First-principles data

[TASK] UOS [P4/nmm, no. 129], (100)-oriented surface, 9.4 Å thin film (remark: doubtful): theoretical band gap Eg = 0.00 eV
[evGW0@PBEsol] ScSCl [Pmmn], sheet, 1 layer: theoretical band gap Eg = 4.73 eV